## rhombohedral rubidium lanthanum sulfide RbLaS2 [R-3m]
r2SCAN+rVV10 results
computed least direct gap: 3.13 eV

## D019 Rh$_{3}$Mo, Mo 3d core level, reference: molybdenum, in space group 229
r2SCAN results
binding energy from the Fermi level: 228.36 eV
binding energy shift: 0.46 eV
initial state part of the shift: 0.71 eV
screening part of the shift: -0.26 eV

## RbBS2 [R-3c], holes
r2SCAN + SOC results
Seebeck coefficient at 900 K (doping 1e+18 per cm³): 716 μV/K
Seebeck coefficient at 900 K (doping 1e+19 per cm³): 517 μV/K
Seebeck coefficient at 900 K (doping 1e+20 per cm³): 320 μV/K
Seebeck coefficient at 900 K (doping 1e+21 per cm³): 131 μV/K

## CaBi2SnO6 [R3], electrons
HSE06 + SOC results
Seebeck coefficient at 300 K (doping 1e+18 per cm³): -599 μV/K
Seebeck coefficient at 300 K (doping 1e+19 per cm³): -402 μV/K
Seebeck coefficient at 300 K (doping 1e+20 per cm³): -211 μV/K
Seebeck coefficient at 300 K (doping 1e+21 per cm³): -63 μV/K

## γ′-Ni3Al [Pm-3m]
r2SCAN results
vibrational free energy (50 K): 43 meV/atom
vibrational free energy (100 K): 41 meV/atom
vibrational free energy (200 K): 30 meV/atom
vibrational free energy (298 K): 8 meV/atom
vibrational free energy (600 K): -98 meV/atom
vibrational free energy (1000 K): -298 meV/atom

## Cu2CdGeTe2Se2 [C2], holes
r2SCAN + SOC results
remark: The undoped crystal's own electrons and holes change the coefficient by 10 μV/K or more up to 10¹⁸ per cm³ at 300 K, up to 10¹⁹ at 600 K and up to 10²⁰ at 900 K, and the second set's often at heavier doping and lower temperature too. Those values, of which some even have their sign reversed, hang on the gap, and on giving electrons and holes the same relaxation time. r2SCAN usually makes a gap too narrow. HSE06 gives these bands a gap of 0.69 eV
highest power factor over relaxation time (with a coefficient of at least 100 microvolt per K, 300 K): 5.2 ×10¹⁰ W/(m K² s)
highest power factor over relaxation time (with a coefficient of at least 100 microvolt per K, 600 K): 27 ×10¹⁰ W/(m K² s)

## SnAg$_{2}$BaSe$_{2}$S$_{2}$ [C2, no. 5]
r2SCAN+rVV10 and r2SCAN results
remark: signs depend on the cell's orientation
piezoelectric stress coefficient (e34): -0.04 C/m²
piezoelectric stress coefficient (e36): 0.11 C/m²

## WMoS$_{4}$ (tungsten molybdenum sulfide) [P$\bar{6}$m2, no. 187]
HSE06 + SOC results
undoped carriers of each sign (900 K): 2.7e+16 per cm³

## Ba2NdMoO6 [P-1]
r2SCAN+U results
rms displacement along one axis at 0 K (Ba): 0.039 Å
rms displacement along one axis at 0 K (Nd): 0.031 Å
rms displacement along one axis at 0 K (Mo): 0.031 Å
rms displacement along one axis at 0 K (O): 0.066 Å

## CaCu5-type Cu$_{5}$Sr
r2SCAN results
plasma energy: 5.9 eV
root mean square Fermi speed: 0.67 ×10⁶ m/s
states of both spins at Fermi level: 0.45 per eV per atom
electron phonon coupling lambda: 0.29
transport electron phonon coupling: 0.30
phonon energy below which half of the transport coupling lies: 15 meV

## Cs$_{4}$Sb$_{2}$O$_{5}$ [Cm, no. 8], electrons
r2SCAN + SOC results
highest power factor over relaxation time (300 K): 12 ×10¹⁰ W/(m K² s)
highest power factor over relaxation time (600 K): 29 ×10¹⁰ W/(m K² s)
highest power factor over relaxation time (900 K): 37 ×10¹⁰ W/(m K² s)

## ZnBeSe$_{2}$ (zinc beryllium selenide) [Cm, no. 8], at 300 K
r2SCAN results
cubic forces at classical thermal displacements percent of harmonic: 19
four phonon percent of heat carrying phonons scattering: 8
tunnelling percent of conductivity: 0.00

## MgF2 [Pbcn]
r2SCAN results
highest mode slope: 6.7 cm-1/GPa
highest mode Gruneisen parameter: 1.29
least Gruneisen parameter of modes from 50 cm-1: -0.8
bulk modulus: 101 GPa
lab value: bulk modulus 69 GPa (α-PbO2 type)

## barium hexafluorohafnate [Cmme, no. 67], holes
r2SCAN + SOC results
Seebeck coefficient at 900 K (doping 1e+18 per cm³): 858 μV/K
Seebeck coefficient at 900 K (doping 1e+19 per cm³): 659 μV/K
Seebeck coefficient at 900 K (doping 1e+20 per cm³): 461 μV/K
Seebeck coefficient at 900 K (doping 1e+21 per cm³): 266 μV/K

## 3R-silver indium oxide, Ag 3d core level, reference: silver, in space group 225
r2SCAN results
binding energy from the valence band top: 367.30 eV
binding energy shift: -1.00 eV
initial state part of the shift: -1.94 eV
screening part of the shift: 0.94 eV

## L12 scandium trialuminide
r2SCAN results
plasma energy: 5.9 eV
root mean square Fermi speed: 0.89 ×10⁶ m/s
coupling weighted logarithmic mean phonon energy: 30 meV
coupling weighted root mean square phonon energy: 32 meV
lambda times mean square phonon energy: 210 meV²
phonon energy below which half of lambda lies: 32 meV

## Tl$_{2}$Hg$_{2}$PdCl$_{8}$ (thallium mercury palladium chloride) [C2/m, no. 12]
r2SCAN+rVV10 results
rms displacement at 298 K (Tl, a): 0.165 Å
rms displacement at 298 K (Tl, b): 0.182 Å
rms displacement at 298 K (Tl, c): 0.172 Å
rms displacement at 298 K (Hg, a): 0.135 Å
rms displacement at 298 K (Hg, b): 0.215 Å
rms displacement at 298 K (Hg, c): 0.166 Å

## Sr(NH2)2 [I41/amd], electrons
r2SCAN + SOC results
highest power factor over relaxation time (300 K): 2.8 ×10¹⁰ W/(m K² s)
highest power factor over relaxation time (600 K): 7.8 ×10¹⁰ W/(m K² s)
highest power factor over relaxation time (900 K): 14 ×10¹⁰ W/(m K² s)

## Mg$_{2}$GeSe$_{4}$ [I$\bar{4}$2m, no. 121], at 300 K
r2SCAN+rVV10 results
frequency below which heat is carried (50%): 38 cm-1
frequency below which heat is carried (90%): 106 cm-1

## LiTlNpCl6 [P-31c]
r2SCAN+rVV10 results
highest phonon frequency: 325 cm-1

## BaCaMgTe$_{3}$ (barium calcium magnesium telluride) [Cmcm, no. 63]
r2SCAN + SOC results
undoped Seebeck coefficient with scattering by density of states (900 K): -740 μV/K

## yttrium fluoride [Cmcm, no. 63]
r2SCAN results
highest polar longitudinal frequency: 506 cm-1

## Ba$_{3}$Zr$_{2}$VO$_{9}$ (barium zirconium vanadium oxide) [C2/m, no. 12]
r2SCAN+U and HSE06 results
highest polar longitudinal frequency: 791 cm-1

## GaCu$_{2}$BS$_{4}$ [I$\bar{4}$, no. 82]
r2SCAN results
rms displacement at 298 K (S, c): 0.080 Å
rms displacement at 298 K (S, perpendicular to c): 0.077 Å